Compound & Space group & Theory & Formation enthalpy [eV/atom] \\
\hline
YScF6 & Fm-3m & HSE06 & -4.28 \\